hybrid DFT (HSE06) predicts that VInO3 in #148 has a mean atomic volume of 11.4 Å³ per atom.

BLYP gives LuIn3GaN5 in #160 a mean atomic volume of 16.2 Å³ per atom.

PET-MAD-S 1.6 (machine-learned potential) gives Ta3HfC4 in #47 a mean atomic volume of 11.4 Å³ per atom.

DFT (r2SCAN) gives ordered In0.25Al0.75Sb in #25 a mean atomic volume of 30.8 Å³ per atom.

DFT (PBEsol) predicts that Co2AlSi2 in #164 (+1.5% (10-10) biaxial strain) has a mean atomic volume of 12.3 Å³ per atom.

rSCAN predicts that MnGa4 in Im-3m (at 2 GPa) has a mean atomic volume of 16.9 Å³ per atom.

DFT (PBEsol) gives ordered In0.75Ga0.25P0.5Sb0.5 in #8 a mean atomic volume of 28.3 Å³ per atom.

HSE12s gives Pd3Zn in #187 a mean atomic volume of 14.8 Å³ per atom.